Sr2Au3Al6 in P31m, La substituting for Sr, 1 in 6 / r2SCAN meta-GGA / substitution energy -0.6 eV
L12 Ir3Ti, Ir-site Ag, sublattice concentration 1/24 / r2SCAN meta-GGA / density of states within about 0.4 eV of the Fermi level 0.672 states/eV per atom